Simulation summary

According to r2SCAN+rVV10, NiB(111) (Cmcm)/Pr2O2S(01-11) (P-3m1) (remark: this method failed a lab check: work of separation) has a work of separation of 1.62 J/m².
According to r2SCAN with HSE06 band edges, Gd5Si3 deposited on Si(111), with interfacial Sc (remark: this method failed its lab check; 4f levels left out) has an n-type SBH of 0.27 eV and a p-type SBH of 0.84 eV.
At the r2SCAN with hybrid band edges level, an a-Dy0.7Hf0.3O1.65/GaN gate stack (remark: a learned potential made the glass; this method failed a lab check: barrier for electrons; 4f levels left out) shows a conduction band discontinuity (Dy0.7Hf0.3O1.65 relative to GaN) of 1.445 eV.
At the r2SCAN with HSE06 band edges level, Li deposited on 3C-SiC(110) (remark: this method failed its lab check) shows an n-type SBH of 0.77 eV and a p-type SBH of 1.46 eV.
At the r2SCAN+rVV10 level, BN(100) (F-43m)/Al2O3(11-23) (R-3c) shows a work of separation of 3.22 J/m², a shortest film–substrate distance of 1.45 Å and an interfacial dipole of 1.76 eV.
At the r2SCAN with HSE06 band edges level, C49-TiSi2 deposited on GaAs(001) (remark: this method failed a lab check: a barrier's change between two contacts on one III–V crystal; this method failed a lab check: a barrier's change between two nitrides or other such compounds on Si or Ge) shows an n-type SBH of 0.82 eV and a p-type SBH of 0.41 eV.
At the r2SCAN meta-GGA level, a Nb3Ti gate on a-Al2O3 (remark: a learned potential made the glass; this method failed a lab check: effective work function on HfO₂) shows an EWF of 3.815 eV.
According to r2SCAN+rVV10, ScPtSb(110) (F-43m)/BN(0001) (P63/mmc) has a work of separation of 0.36 J/m², a shortest film–substrate distance of 3.51 Å and an interfacial dipole of 0.54 eV.
According to HSE06 + SOC, the interface of In0.125Al0.0625Ga0.8125As with In0.1875Ga0.8125As0.5625Sb0.4375, (001) orientation, at the in-plane lattice constant of InP has an Ec(In0.1875Ga0.8125As0.5625Sb0.4375) - Ec(In0.125Al0.0625Ga0.8125As) of 0.134 eV, an Ev(In0.125Al0.0625Ga0.8125As) - Ev(In0.1875Ga0.8125As0.5625Sb0.4375) of -0.278 eV, a computed band gap of In0.125Al0.0625Ga0.8125As of 0.720 eV and a computed band gap of In0.1875Ga0.8125As0.5625Sb0.4375 of 0.576 eV.
According to r2SCAN meta-GGA, crystalline Ti3Pt on amorphous HfO2 with 2 O/nm² between them (remark: a learned potential made the glass; this method failed its lab check) has an EWF of 3.604 eV.
At the r2SCAN+rVV10 with HSE06 band edges level, TiN(100) (Fm-3m)/GeSe(100) (Pnma) (remark: this method failed a lab check: a barrier's change between two metals on one substrate) shows an n-type SBH of 0.16 eV and a p-type SBH of 1.17 eV.
At the r2SCAN+rVV10 level, P4/nmm HfSiS(001) on I4/mmm TiAl3(001) shows a work of separation of 1.62 J/m², a shortest film–substrate distance of 2.33 Å and a contact potential across the interface of 0.34 eV.
According to r2SCAN+rVV10, Ni(111) on Ti-ended Ti2SC(0001) (211 MAX structure) has a work of separation of 4.97 J/m², a work of adhesion (lesser of the work of separation and twice the metal surface energy) of 4.94 J/m² and a separation between the metal and substrate slabs of 2.16 Å.
According to dielectric-dependent PBE0, an a-Ge2Ta2O9/GaN gate stack (remark: a learned potential made the glass) has a computed insulator bandgap Eg of 6.459 eV.
At the r2SCAN+rVV10 level, P63/mmc Cr2AlC(10-10) on Cmc21 SrBi2Ta2O9(110) shows a shortest film–substrate distance of 1.82 Å and an interfacial dipole of 0.83 eV.
According to r2SCAN meta-GGA, Fe replacing Al or Ga at the interface of Al0.5Ga0.5As grown on GaAs(001) (1.56 x 10^14 cm^-2) has a segregation energy E_seg from the GaAs interior of 0.00 eV, a segregation energy E_seg from the Al0.5Ga0.5As interior of -0.01 eV, a solute energy within Al0.5Ga0.5As referenced to that within GaAs of 0.01 eV and a change in the band discontinuities ΔEv and ΔEc (Al0.5Ga0.5As minus GaAs) of 0.03 eV.